Simulation summary

compound  space group  case  functional  remark  result
tetragonal MoSi$_{2}$  I4/mmm, tetragonal  brittle cleavage parallel to the (110) crystallographic plane, C11b, Mo–Si/Mo–Si cleavage, interplanar distance 2.26 Å at the cut  r2SCAN meta-GGA  -  cohesive stress at a rigid separation of 1.05 Å 25.8 GPa; cohesive stress at a rigid separation of 1.4 Å 15.5 GPa; cohesive stress at a rigid separation of 1.9 Å 6.69 GPa; cohesive stress at a rigid separation of 2.6 Å 2.50 GPa; cohesive stress at a rigid separation of 3.6 Å 0.69 GPa
amorphous In-Ga-Zn oxide (In:Ga:Zn = 3:1:2)  -  O atom (bonded to 1 In and 3 Zn; 2.69 Å from the defect) at interstitial H (charge -1; as H on metal; nearest metals In at 1.7 Å, Zn at 2.4 Å, Zn at 2.4 Å, Zn at 2.5 Å and In at 2.8 Å)  r2SCAN meta-GGA  not checked against measurements; a learned potential made the glass; usually not the lowest form at this charge; without the cell's charged background, about 0.2 eV higher per unit of positive charge; with the core hole its sign may differ  initial-state O 1s core-level shift (CLS) from the mean O binding energy in the defect-free film -0.19 eV; initial-state contribution to the O 1s binding energy shift, referenced to the same atom with no defect present -0.14 eV
AlEt3 adsorbed on amorphous HfO2 with 6.7 OH per nm²  -  coverage 0.84 × 10¹⁴ cm⁻², molecular state  ωB97M-V//r2SCAN+rVV10  not checked against measurements; one small patch, and a learned potential made the glass; counts from the monomer, though the vapour can be largely dimers  binding energy to the surface (negative if bound) -2.00 eV
low-density amorphous InGaZnO$_{4}$ (4.75 g/cm³)  -  In atom (bonded to 6 O at 2.12 to 2.41 Å), pristine structure from quench run 5  LAK on r2SCAN geometries  such values missed their lab check, which had only other elements; a learned potential made the glass  ¹¹⁵In nuclear quadrupole coupling constant (C_Q) 134 MHz
Ga$_{2}$O$_{3}$ (amorphous)  -  O atom (neighbours Ga at 1.87 Å (which has 4 O), Ga at 1.92 Å (4 O), Ga at 2.07 Å (5 O); 2.29 Å from the defect) at an O vacancy (charge +1; the missing O was bonded to 3 Ga; nearest metals Ga at 1.7 Å, Ga at 2.0 Å, Ga at 2.3 Å, Ga at 3.1 Å and Ga at 3.2 Å)  r2SCAN meta-GGA  a learned potential made the glass; this form is never the stable one in HSE06  l = 0 component of the spin population in the atom's PAW augmentation sphere 0.008 electrons; p-electron spin moment of the atom within its PAW sphere 0.034 electrons
[CH$_{3}$CH$_{2}$SH···SiF(OSiH$_{3}$)$_{3}$]‡ transition state on the gas-phase pathway to HF + Si(OSiH$_{3}$)$_{3}$(SCH$_{2}$CH$_{3}$)  -  singlet path; second reactant: a molecular model of a fluoride; surface modeled: silica  ωB97X-D3(BJ)  -  length of the forming Si–S bond 2.25 Å; Mayer bond order between the bond-forming Si and S atoms 0.80
methyl-terminated amorphous SiO$_{2}$ with residual OH (2.8 Si-CH$_{3}$ and 1.4 OH per nm²), a model of SiOCH  -  tris(tert-butoxy)(hydroxy)silane adsorbed, slab cell with a surface area of 1.45 nm²  r2SCAN+rVV10  one patch of a glass that a learned potential made; the slab may have a lower form  difference in cell dipole moment, after minus before adsorption (positive if its positive end points outward) 0.18 e Å; ZPE correction to the adsorption energy 0.06 eV; harmonic ΔS of adsorption at 250 °C and 1 bar -230 J/(mol K)
polar orthorhombic (Pca21) ZrO2 with Ge on 3.12% of the cation sites and uncompensated vacancies on 3.12% of the O sites  -  stress-free, one quasi-random Zr31GeO62 cell, single domain, axis 1 the long one and 3 along the polarization as counted from fluorite  DFT-LDA  not checked against measurements  stiffness coefficient C44 81 GPa; stiffness coefficient C55 86 GPa; stiffness coefficient C66 115 GPa
Hf$_{0.5}$Zr$_{0.5}$O$_{2}$ in the tetragonal P42/nmc structure with Gd replacing 6.25% of the cations, charge-balanced by vacancies on 1.56% of the O sites  -  coherent with the (111) plane of the polar phase at -1% biaxial strain, in its own most stable orientation, one SQS supercell (Hf$_{15}$Zr$_{15}$Gd$_{2}$O$_{63}$)  HSE06 on r2SCAN+rVV10 geometries  the same calculation in r2SCAN+rVV10 missed its lab check  relative energy (polar Pca2_1 film = 0) 11.1 meV per formula unit
hexagonal Ru  P6$_{3}$/mmc, hexagonal  under uniaxial tension along [2-1-10], all other stress components relaxed  r2SCAN meta-GGA  -  minimum phonon frequency over q-points commensurate with a small supercell at a tensile strain of 10% (excluding acoustic modes at Γ, imaginary given as negative) 1.45 THz
monoclinic (P21/c) ZrO2 with C on 12.5% of the cation sites  -  stress-free, one quasi-random Zr28C4O64 cell  r2SCAN+rVV10  -  beta angle of the monoclinic unit cell 98.7 deg; cell volume per cation 35.39 Å^3
heterostructure of monolayer PtSe$_{2}$ on polar monolayer CuInP$_{2}$Se$_{6}$  -  √3×√3 on 1×1 cells, rotated by 30°, the polar layer strained to fit  r2SCAN+rVV10  not checked against measurements  biaxial strain Δa/a$_{0}$ of the CuInP$_{2}$Se$_{6}$ sheet -0.46 %; magnitude of the electrostatic potential step across a lone CuInP2Se6 layer on this lattice 0.375 V; biaxial strain Δa/a$_{0}$ of the PtSe$_{2}$ sheet 0.00 %
electron-impact ion-pair formation from gas-phase CoOBr giving CoBr⁺ and O⁻  -  -  PBE0-D3(BJ)//ωB97X-D3(BJ)  not checked against measurements  0 K thermochemical threshold energy 11.17 eV
thermal ALD of Ir on Ir(111) from Ir(MeCp)(cod), then H2O  -  doses: 10 Pa for 2 s then 100 Pa for 10 s, with 5 s purges, cod: 1,5-cyclooctadiene  a mean-field microkinetic model on RPBE//rev-vdW-DF2 (worse than guessing on published processes)  this model missed its lab check; the model has no sink for the precursor's carbon, so any that stays limits growth; no growth of Ir; that may be false, as this functional puts deposition too far uphill  net Ir deposition per ALD cycle at 100 °C 0.00 atoms/nm²; net Ir deposition per ALD cycle at 200 °C 0.00 atoms/nm²; net Ir deposition per ALD cycle at 300 °C 0.00 atoms/nm²; net Ir deposition per ALD cycle at 400 °C 0.00 atoms/nm²
Zr-doped tetragonal HfO$_{2}$ (P42/nmc) with 75% of the cation sites substituted  -  0 GPa, Zr$_{24}$Hf$_{8}$O$_{64}$ quasirandom supercell, single configuration  r2SCAN+rVV10  -  effective coordination number around Zr 6.7; mean bond length of zirconium atoms 2.155 Å; effective coordination number around Hf 6.6; mean bond length of hafnium atoms 2.143 Å; effective coordination number around O 3.3; mean bond length of oxygen atoms 2.152 Å
orthorhombic Si$_{2}$Ti  Fddd, orthorhombic  freestanding 1.7 nm thick membrane with (001) surface orientation, made, a < b < c setting, 8 atomic planes, ordered H adatoms on the top face, coverage 5.1 nm⁻²  r2SCAN meta-GGA  -  relaxed interlayer distance between layers 1 and 2 from the top 2.132 Å; relaxed interlayer distance between layers 2 and 3 from the top 2.142 Å; relaxed interlayer distance between layers 3 and 4 from the top 2.130 Å
Ga-Zn-O in the amorphous phase (Ga:Zn at. ratio 1:2)  -  metal with a share of the trapped electrons at interstitial H (charge -1; with two electrons trapped on metals)  HSE06 on r2SCAN geometries  such values missed their lab check; a learned potential made the glass; some sites may ionize in a larger cell; some sites include a lasting rearrangement of the glass; most sites are probably less stable than at charge +1  mean absolute ⁶⁷Zn quadrupolar coupling constant C_Q over 9 sites where that atom is Zn 25.6 MHz; smallest magnitude of C_Q = e²qQ/h for ⁶⁷Zn among 9 sites where the species is Zn 18.1 MHz; upper end of the range of ⁶⁷Zn C_Q magnitudes across 9 sites occupied by zinc 41.3 MHz; ⁶⁷Zn NQCC (C_Q) magnitude scatter (1σ, N = 9 Zn sites) 6.8 MHz; mean absolute ⁷¹Ga quadrupolar coupling constant C_Q over 5 sites where that atom is Ga 21.9 MHz; magnitude of the weakest ⁷¹Ga NMR quadrupolar coupling C_Q among 5 such Ga sites 18.6 MHz
the aqueous cleavage of the Si-Si bond of SiH2(SiH3)-SiH3 (a cluster model of silicon) by HF  -  3 further explicit waters, etchant at 1 mol/L, direct path with no adduct  LC-ωPBE-D3(BJ)/SMD//B3LYP-D4  this method missed its lab check  free energy of the pre-reaction complex with respect to the isolated reactants at 25 °C 27.2 kJ/mol; Gibbs energy at 25 °C of the activated complex (forming Si···F, breaking Si···Si, transfer of 3 H) minus that of the isolated reactants 116.0 kJ/mol; relative free energy of the product complex (PC) at 25 °C, with the sum of the isolated reactants set to zero -36.9 kJ/mol
2×1-reconstructed (100) face of silicon with each row consisting of identically oriented OH–Si–Si–H dimers  -  band of the O-H stretch of OH bonded to Si (2 modes per cell) at the reacting site before the step O-H* + Hf(NEtMe)4 → O-Hf(NEtMe)3* + HNEtMe, A$_{cell}$ = 1.2 nm²  r2SCAN+rVV10  not checked against measurements; this method's intensities are noisy on Si and Ge, and weak ones by twofold or more  IR intensity per cell from the dynamic dipole normal to the surface 43 km/mol
3C-SiC  F-43m  Mn on Si's site, charge +1, 2 unpaired electrons, no free-carrier scattering, 1e20 defects/cm³  r2SCAN + T-matrix and Boltzmann transport  this method missed its lab check on dopants that give free carriers; the defect's scattering is probably a little low; leaves out scattering by the defect's spin or reorientation; may not be converged in the phonon mesh  LTC at 300 K with a 20 nm boundary MFP 30.2 W/(m K); LTC at 300 K with a 100 nm boundary MFP 67.8 W/(m K); LTC at 300 K with a 1000 nm boundary MFP 129 W/(m K)
gaseous Rh(Me-amd)(CO)2  -  Me-amd: N,N'-dimethylacetamidinato  ωB97M-V//PBE0-D3(BJ)  -  electronic ground-state spin multiplicity 1
gas-phase dissociation SiMeF2 → SiF2 + CH3  -  -  B2GP-PLYP-D3(BJ)//ωB97X-D3(BJ)  not checked against measurements  bond dissociation energy at 0 K 1.79 eV
cubic CdTe  F-43m, cubic  helium interstitial at a coherent twin boundary (CTB) lying on (111), rotational twin, defect charge q = 0  r2SCAN meta-GGA  not checked against measurements  defect–fault interaction energy at the energetically preferred fault site, negative if attractive -0.075 eV
Rh  Fm-3m  S trapped at a vacancy, S next to 8 Rh  r2SCAN meta-GGA  -  smallest ħω of the three localized S modes in a rigid host lattice 20 meV; S vibrational energy ħω (middle of three modes, frozen host lattice) 20 meV; highest vibrational mode energy ħω of S (host atoms fixed) 26 meV